Relaxed structures from a DFT study of Ga on Si's site next to S on Si's site in Si (Fd-3m)

They can include metastable forms and reference structures, such as a clean host or a free molecule. Learned potentials proposed many of the starting structures, and made any amorphous part.

A periodic cell (GaSSi510, net moment 1 μB), relaxed in r2SCAN:
512
Lattice="21.777 0 0 0 0 21.777 0 -21.777 0" pbc="T T T"
Si 2.721 -19.054 0
Si 13.594 -19.061 0.006
Si 19.046 -19.06 0.005
Si 5.441 -16.33 -0.001
Si 10.885 -16.331 -0.002
Si 16.326 -16.34 0.005
Si 21.774 -16.334 0.001
Si 2.72 -13.61 0
Si 8.164 -13.609 -0.001
Si 13.609 -13.612 0
Si 19.052 -13.613 0.001
Si -0.001 -10.89 0
Si 5.443 -10.887 0
Si 10.888 -10.888 -0.001
Si 16.332 -10.889 0
Si 2.722 -8.166 0
Si 8.167 -8.165 -0.001
Si 13.61 -8.168 -0.002
Si 19.056 -8.169 -0.001
Si 0 -5.445 -0.001
Si 5.444 -5.443 -0.001
Si 10.887 -5.437 0.008
Si 2.721 -2.722 -0.001
Si 8.173 -2.723 0.008
Si 19.056 -2.724 -0.002
Si -0.002 0 0
Si 5.441 0.001 -0.002
Si 16.326 -0.016 0.006
Si 12.191 -20.402 1.348
Si 14.984 -1.418 1.348
Si 1.358 -20.415 1.361
Si 6.799 -20.41 1.356
Si 17.68 -20.422 1.367
Si 4.081 -17.692 1.36
Si 9.508 -17.675 1.359
Si 14.965 -17.706 1.367
Si 20.411 -17.696 1.362
Si 1.359 -14.972 1.361
Si 6.796 -14.964 1.36
Si 12.248 -14.972 1.361
Si 17.691 -14.975 1.362
Si 14.971 -12.251 1.361
Si 20.415 -12.251 1.361
Si 4.08 -12.247 1.361
Si 9.527 -12.249 1.361
Si 1.362 -9.529 1.361
Si 6.806 -9.526 1.361
Si 12.25 -9.528 1.36
Si 17.694 -9.528 1.36
Si 4.083 -6.804 1.361
Si 9.53 -6.805 1.362
Si 14.976 -6.81 1.356
Si 20.422 -6.813 1.36
Si 1.36 -4.083 1.361
Si 6.804 -4.08 1.362
Si 12.275 -4.077 1.356
Si 17.711 -4.102 1.359
Si 4.081 -1.359 1.36
Si 20.414 -1.362 1.361
Si 9.532 -1.335 1.355
Si 8.158 -21.772 2.717
Ga 13.672 -21.714 2.66
Si -0.002 -19.054 2.722
Si 5.441 -19.053 2.721
Si 16.326 -19.061 2.738
Si 10.875 -19.029 2.705
Si 2.721 -16.332 2.722
Si 8.154 -16.32 2.721
Si 13.61 -16.333 2.722
Si 19.055 -16.331 2.725
Si 0 -13.609 2.722
Si 5.439 -13.606 2.722
Si 10.888 -13.611 2.721
Si 16.332 -13.612 2.722
Si 2.722 -10.887 2.722
Si 8.166 -10.888 2.721
Si 13.61 -10.89 2.721
Si 19.055 -10.889 2.722
Si 0.004 -8.17 2.722
Si 5.446 -8.164 2.721
Si 10.889 -8.169 2.721
Si 16.334 -8.168 2.721
Si 13.614 -5.452 2.717
Si 19.066 -5.456 2.721
Si 2.721 -5.444 2.721
Si 8.168 -5.442 2.715
Si 10.844 -2.765 2.678
Si -0.001 -2.722 2.721
Si 5.441 -2.721 2.721
Si 16.358 -2.735 2.705
Si 2.72 0.001 2.721
Si 19.054 0.001 2.722
Si 4.081 -20.415 4.082
Si 9.533 -20.411 4.057
Si 14.984 -20.402 4.141
Si 20.414 -20.416 4.084
Si 1.36 -17.693 4.083
Si 6.807 -17.696 4.081
Si 12.249 -17.694 4.082
Si 17.694 -17.692 4.084
Si 4.083 -14.972 4.083
Si 9.526 -14.97 4.083
Si 14.971 -14.972 4.084
Si 20.417 -14.97 4.084
Si 12.249 -12.25 4.083
Si 1.361 -12.248 4.084
Si 6.804 -12.249 4.083
Si 17.693 -12.25 4.083
Si 4.084 -9.526 4.083
Si 9.527 -9.528 4.083
Si 14.972 -9.528 4.082
Si 20.414 -9.526 4.083
Si 1.361 -6.805 4.083
Si 6.807 -6.803 4.084
Si 12.251 -6.808 4.081
Si 17.69 -6.803 4.081
Si 4.081 -4.082 4.083
Si 9.521 -4.088 4.096
Si 14.976 -4.077 4.057
Si 20.416 -4.084 4.083
Si 1.359 -1.361 4.083
Si 6.801 -1.358 4.081
S 12.183 -1.426 4.15
Si 17.693 -1.36 4.082
Si 2.721 -19.054 5.444
Si 8.173 -19.063 5.445
Si 19.056 -19.053 5.446
Si 0 -16.331 5.445
Si 5.446 -16.335 5.443
Si 10.89 -16.332 5.442
Si 16.334 -16.33 5.446
Si 2.722 -13.61 5.444
Si 8.166 -13.61 5.444
Si 13.61 -13.611 5.444
Si 19.055 -13.609 5.445
Si -0.001 -10.887 5.444
Si 5.444 -10.887 5.444
Si 10.888 -10.889 5.444
Si 16.332 -10.888 5.444
Si 2.722 -8.166 5.444
Si 8.166 -8.167 5.443
Si 13.611 -8.169 5.443
Si 19.052 -8.164 5.443
Si 10.888 -5.45 5.444
Si 0 -5.444 5.444
Si 5.442 -5.444 5.443
Si 16.323 -5.436 5.445
Si 2.72 -2.722 5.444
Si 8.159 -2.722 5.444
Si 19.055 -2.719 5.442
Si -0.001 0.001 5.444
Si 5.441 0.001 5.443
Si 16.358 -21.76 5.457
Si 10.846 -21.734 5.487
Si 13.627 -19.029 5.457
Si 13.653 -2.763 5.487
Si 1.36 -20.415 6.805
Si 6.804 -20.416 6.802
Si 12.275 -20.411 6.799
Si 17.711 -20.414 6.824
Si 4.083 -17.693 6.804
Si 9.531 -17.696 6.801
Si 14.972 -17.675 6.824
Si 20.417 -17.692 6.806
Si 1.361 -14.971 6.805
Si 6.806 -14.973 6.804
Si 12.249 -14.97 6.806
Si 17.694 -14.97 6.806
Si 4.083 -12.249 6.805
Si 9.526 -12.249 6.806
Si 14.971 -12.249 6.805
Si 20.416 -12.248 6.805
Si 1.36 -9.526 6.805
Si 6.804 -9.527 6.805
Si 12.249 -9.528 6.805
Si 17.693 -9.527 6.804
Si 4.083 -6.805 6.805
Si 9.524 -6.808 6.807
Si 14.97 -6.805 6.802
Si 20.414 -6.804 6.804
Si 1.361 -4.083 6.806
Si 6.802 -4.085 6.807
Si 12.235 -4.088 6.81
Si 17.69 -4.079 6.801
Si 4.081 -1.361 6.805
Si 9.521 -1.374 6.81
Si 20.416 -1.361 6.806
Si 14.976 -1.334 6.8
Si 8.168 -21.77 8.164
Si 13.615 -21.772 8.174
Si 0.001 -19.054 8.167
Si 5.444 -19.054 8.165
Si 10.887 -19.063 8.159
Si 16.336 -19.051 8.17
Si 2.722 -16.332 8.166
Si 8.168 -16.335 8.164
Si 13.61 -16.32 8.178
Si 19.055 -16.331 8.167
Si 0 -13.61 8.166
Si 5.445 -13.611 8.165
Si 10.888 -13.61 8.166
Si 16.333 -13.609 8.167
Si 2.722 -10.888 8.166
Si 8.166 -10.887 8.166
Si 13.61 -10.888 8.166
Si 19.055 -10.887 8.166
Si -0.001 -8.165 8.165
Si 5.444 -8.166 8.166
Si 10.889 -8.167 8.166
Si 16.332 -8.165 8.165
Si 2.722 -5.444 8.166
Si 8.165 -5.444 8.166
Si 13.616 -5.442 8.164
Si 19.052 -5.441 8.164
Si 0 -2.722 8.166
Si 5.442 -2.721 8.166
Si 10.888 -2.722 8.173
Si 16.324 -2.722 8.159
Si 2.721 0.001 8.166
Si 19.066 0.001 8.178
Si 4.083 -20.416 9.526
Si 9.53 -20.416 9.528
Si 14.976 -20.41 9.533
Si 20.423 -20.415 9.536
Si 1.362 -17.693 9.528
Si 6.806 -17.694 9.526
Si 12.251 -17.696 9.525
Si 17.696 -17.691 9.532
Si 4.083 -14.971 9.527
Si 9.528 -14.973 9.526
Si 14.972 -14.964 9.536
Si 20.416 -14.971 9.528
Si 1.361 -12.249 9.527
Si 6.805 -12.25 9.527
Si 12.249 -12.249 9.528
Si 17.694 -12.248 9.528
Si 4.082 -9.527 9.527
Si 9.526 -9.527 9.527
Si 14.971 -9.526 9.526
Si 20.415 -9.526 9.527
Si 1.36 -6.805 9.527
Si 6.804 -6.806 9.528
Si 12.248 -6.803 9.525
Si 17.693 -6.804 9.526
Si 4.083 -4.083 9.527
Si 9.524 -4.085 9.53
Si 14.97 -4.08 9.528
Si 20.414 -4.082 9.526
Si 1.361 -1.361 9.528
Si 6.807 -1.362 9.525
Si 12.251 -1.358 9.531
Si 17.691 -1.359 9.525
Si 2.722 -19.054 10.888
Si 8.167 -19.054 10.887
Si 13.611 -19.053 10.891
Si 19.056 -19.053 10.891
Si 0 -16.332 10.889
Si 5.444 -16.332 10.887
Si 10.888 -16.335 10.886
Si 16.333 -16.33 10.891
Si 2.722 -13.61 10.888
Si 8.167 -13.611 10.887
Si 13.61 -13.606 10.893
Si 19.054 -13.61 10.889
Si -0.001 -10.888 10.888
Si 5.444 -10.888 10.888
Si 10.888 -10.887 10.888
Si 16.332 -10.887 10.888
Si 2.721 -8.166 10.888
Si 8.166 -8.166 10.888
Si 13.611 -8.164 10.886
Si 19.054 -8.165 10.887
Si -0.001 -5.443 10.887
Si 5.444 -5.444 10.888
Si 10.889 -5.444 10.89
Si 16.332 -5.443 10.887
Si 2.722 -2.721 10.888
Si 8.166 -2.721 10.89
Si 13.611 -2.721 10.891
Si 19.052 -2.721 10.886
Si 0.004 0 10.893
Si 5.446 0.001 10.886
Si 10.889 0.001 10.891
Si 16.334 0.001 10.891
Si 6.806 -20.416 12.249
Si 4.083 -17.693 12.249
Si 9.527 -17.693 12.249
Si 1.361 -14.971 12.25
Si 6.805 -14.971 12.249
Si 12.248 -14.972 12.249
Si 4.083 -12.249 12.249
Si 9.527 -12.249 12.249
Si 20.415 -12.249 12.25
Si 1.36 -9.527 12.249
Si 6.805 -9.527 12.249
Si 12.249 -9.525 12.248
Si 17.693 -9.527 12.249
Si 4.082 -6.805 12.249
Si 9.526 -6.805 12.249
Si 14.971 -6.804 12.249
Si 20.415 -6.805 12.249
Si 1.36 -4.083 12.249
Si 6.804 -4.083 12.249
Si 17.693 -4.082 12.249
Si 4.084 -1.361 12.248
Si 20.414 -1.361 12.249
Si 1.362 -20.415 12.252
Si 12.25 -20.415 12.251
Si 17.694 -20.415 12.251
Si 14.971 -17.692 12.251
Si 20.416 -17.693 12.252
Si 17.694 -14.97 12.252
Si 14.971 -12.247 12.252
Si 12.249 -4.082 12.251
Si 9.527 -1.361 12.251
Si 14.972 -1.359 12.251
Si -0.001 -19.055 13.612
Si 5.443 -19.054 13.609
Si 10.888 -19.054 13.611
Si 16.332 -19.055 13.611
Si 2.721 -16.333 13.61
Si 8.166 -16.332 13.609
Si 13.61 -16.332 13.611
Si 19.054 -16.332 13.612
Si -0.001 -13.61 13.611
Si 5.444 -13.61 13.61
Si 10.888 -13.61 13.61
Si 16.332 -13.61 13.612
Si 2.721 -10.888 13.61
Si 8.166 -10.888 13.61
Si 13.61 -10.887 13.609
Si 19.054 -10.888 13.61
Si -0.001 -8.166 13.61
Si 5.444 -8.166 13.61
Si 10.888 -8.166 13.61
Si 16.332 -8.166 13.609
Si 2.722 -5.443 13.61
Si 8.166 -5.444 13.61
Si 13.61 -5.444 13.61
Si 19.055 -5.444 13.609
Si -0.001 -2.722 13.61
Si 5.444 -2.721 13.61
Si 10.888 -2.722 13.611
Si 16.332 -2.722 13.611
Si 2.723 0 13.609
Si 8.166 0.001 13.61
Si 13.61 0.001 13.612
Si 19.055 0 13.611
Si 4.08 -20.415 14.969
Si 9.526 -20.415 14.972
Si 14.971 -20.415 14.973
Si 20.415 -20.416 14.973
Si 1.36 -17.693 14.972
Si 6.804 -17.693 14.97
Si 12.249 -17.693 14.972
Si 17.692 -17.694 14.973
Si 4.082 -14.971 14.971
Si 9.526 -14.971 14.971
Si 14.971 -14.972 14.973
Si 20.415 -14.972 14.973
Si 1.36 -12.249 14.972
Si 6.804 -12.249 14.971
Si 12.248 -12.248 14.97
Si 17.693 -12.25 14.972
Si 4.083 -9.527 14.971
Si 9.527 -9.527 14.971
Si 14.971 -9.529 14.969
Si 20.415 -9.527 14.971
Si 1.361 -6.805 14.971
Si 6.805 -6.805 14.972
Si 12.249 -6.805 14.971
Si 17.693 -6.805 14.97
Si 4.083 -4.083 14.971
Si 9.526 -4.083 14.971
Si 14.971 -4.083 14.972
Si 20.416 -4.083 14.971
Si 1.361 -1.361 14.97
Si 6.804 -1.361 14.971
Si 12.249 -1.361 14.973
Si 17.693 -1.361 14.972
Si 2.72 -19.055 16.332
Si 8.164 -19.054 16.331
Si 13.609 -19.055 16.334
Si 19.052 -19.056 16.335
Si -0.002 -16.333 16.334
Si 5.443 -16.332 16.332
Si 10.887 -16.331 16.331
Si 16.331 -16.334 16.335
Si 2.721 -13.61 16.333
Si 8.165 -13.61 16.332
Si 13.609 -13.609 16.331
Si 19.053 -13.611 16.334
Si -0.001 -10.889 16.333
Si 5.444 -10.888 16.332
Si 10.888 -10.887 16.332
Si 16.332 -10.89 16.332
Si 2.722 -8.166 16.332
Si 8.167 -8.165 16.333
Si 13.61 -8.17 16.328
Si 19.054 -8.167 16.332
Si 0 -5.444 16.332
Si 5.445 -5.443 16.333
Si 10.888 -5.444 16.332
Si 16.333 -5.445 16.331
Si 2.722 -2.722 16.332
Si 8.166 -2.722 16.332
Si 13.61 -2.722 16.333
Si 19.055 -2.722 16.331
Si 0.001 0 16.331
Si 5.439 0 16.328
Si 10.888 0.001 16.333
Si 16.332 0 16.334
Si 1.359 -20.416 17.694
Si 6.796 -20.415 17.686
Si 12.248 -20.416 17.695
Si 17.691 -20.417 17.698
Si 4.08 -17.693 17.693
Si 9.526 -17.692 17.692
Si 14.97 -17.696 17.698
Si 20.413 -17.695 17.695
Si 1.359 -14.972 17.694
Si 6.804 -14.971 17.693
Si 12.248 -14.97 17.692
Si 17.692 -14.973 17.695
Si 14.971 -12.251 17.694
Si 20.415 -12.25 17.694
Si 4.082 -12.249 17.693
Si 9.526 -12.248 17.693
Si 1.361 -9.527 17.693
Si 6.805 -9.526 17.693
Si 12.248 -9.526 17.694
Si 17.694 -9.529 17.693
Si 4.083 -6.805 17.693
Si 9.528 -6.804 17.695
Si 14.972 -6.813 17.686
Si 20.416 -6.806 17.693
Si 1.361 -4.083 17.693
Si 6.806 -4.082 17.695
Si 12.249 -4.084 17.693
Si 17.694 -4.084 17.692
Si 4.083 -1.361 17.694
Si 9.526 -1.361 17.693
Si 14.971 -1.362 17.694
Si 20.417 -1.361 17.692
Si 13.61 -5.456 19.043
Si 8.154 0.001 19.043
Si 5.441 -19.053 19.053
Si 10.885 -19.053 19.053
Si 16.326 -19.06 19.062
Si 21.774 -19.056 19.057
Si 2.719 -16.332 19.055
Si 8.165 -16.331 19.054
Si 13.607 -16.331 19.054
Si 19.051 -16.335 19.057
Si -0.002 -13.611 19.055
Si 5.443 -13.61 19.054
Si 10.887 -13.609 19.054
Si 16.331 -13.613 19.057
Si 2.721 -10.888 19.055
Si 8.166 -10.887 19.054
Si 13.61 -10.889 19.054
Si 19.054 -10.89 19.055
Si 0 -8.167 19.054
Si 5.444 -8.165 19.054
Si 10.888 -8.164 19.057
Si 16.333 -8.169 19.053
Si 2.722 -5.444 19.054
Si 8.168 -5.441 19.057
Si 19.055 -5.445 19.054
Si 0 -2.722 19.054
Si 5.445 -2.721 19.056
Si 10.89 -2.72 19.054
Si 16.334 -2.724 19.053
Si 2.721 0 19.054
Si 13.61 0.001 19.055
Si 19.055 -0.002 19.053
Si 4.081 -20.415 20.414
Si 9.508 -20.414 20.398
Si 14.965 -20.422 20.428
Si 20.411 -20.417 20.418
Si 1.358 -17.694 20.416
Si 6.8 -17.691 20.413
Si 12.248 -17.693 20.415
Si 17.689 -17.697 20.419
Si 4.08 -14.97 20.415
Si 9.526 -14.97 20.415
Si 14.97 -14.975 20.418
Si 20.413 -14.973 20.417
Si 17.692 -12.251 20.416
Si 1.36 -12.25 20.416
Si 6.804 -12.248 20.415
Si 12.249 -12.25 20.416
Si 4.083 -9.527 20.415
Si 9.527 -9.527 20.416
Si 14.971 -9.528 20.414
Si 20.416 -9.529 20.415
Si 1.361 -6.805 20.415
Si 6.806 -6.804 20.416
Si 12.25 -6.803 20.418
Si 17.695 -6.809 20.413
Si 4.083 -4.082 20.416
Si 9.531 -4.079 20.418
Si 14.972 -4.102 20.398
Si 20.417 -4.084 20.415
Si 1.36 -1.361 20.415
Si 6.806 -1.359 20.418
Si 12.249 -1.36 20.416
Si 17.694 -1.362 20.415
Si 10.875 -21.76 21.751
Si 8.162 -19.051 21.773
Si 16.336 -5.447 21.773
Si 13.627 -2.735 21.751
